Calculated properties

Formula  Symmetry  Case  Method  Remark  Drift mobility at 300 K [cm²/(V s)]  Weighted mobility at 300 K [cm²/(V s)]  Diffusion coefficient at 300 K [cm²/s]  Momentum relaxation time at 300 K [fs]  Acoustic branches share of resistance to nearest 5 percent  Conductivity mass at 300 K [m_e]
rock-salt BaO  Fm-3m  holes  PBEsol on HSE06 bands + SOC  The power factor isn't converged with the carriers' mesh of wavevectors  11  64  0.28  6.8  5  1.0